Calculated properties

pyrargyrite Ag3SbS3 [R3c]
functional: PW91
computed band gap: 0.50 eV
measured: band gap = 1.9 eV (approximate)

monoclinic Ge5SiN8 [Pm]
functional: PBE
computed band gap: 2.27 eV

LiBiZr2O6 [C2/m]
functional: r2SCAN
computed band gap: 3.00 eV

tetragonal BaCaZr2O6 [P4/mmm]
functional: HSE06@PBE
computed band gap: 5.13 eV

orthorhombic BAl3As4 [Amm2], ε_biax = +3% in the (100) plane, all other strains zero
functional: PBEsol
computed band gap: 0.16 eV

rhombohedral GeSi3C [R3m], ε_biax = +3.6% in the (0001) plane, all other strains zero
functional: PBE
computed band gap: 0.00 eV

orthorhombic CaAgO2 [Cmme], -2.4% [001] uniaxial strain
functional: PBEsol
computed band gap: 0.00 eV

cubic Mg3Cu3As4 [P-43m], ε_biax = +3% in the (001) plane, all other strains zero
functional: revPBE+D3(BJ)
computed band gap: 0.00 eV